Compound  Symmetry  Case  Theory  Result
rhombohedral Fe3Ni5  R-3m  +1.6% biaxial strain in the (0001) plane  PET-OMat-S (machine-learned potential)  elastic strain energy 6.361 meV per atom; avg. in-plane stress (+ = tension) 5.493 GPa
monoclinic niobium diphosphide  C2/m  -3% biaxial strain in the (010) plane  PET-MAD-S 1.6 (machine-learned potential)  elastic strain energy 36.32 meV per atom; avg. in-plane stress (+ = tension) -12.66 GPa
monoclinic B2O9S2  C2  +1.5% biaxial strain in the (001) plane  SevenNet-0+D3(BJ) (machine-learned potential)  elastic strain energy 2.177 meV per atom; avg. in-plane stress (+ = tension) 2.091 GPa
monoclinic NbPt  P2/m  +2.25% shear strain between [001] and [010]  SevenNet-0 (machine-learned potential)  elastic strain energy 1.300 meV per atom; shear stress component 1.111 GPa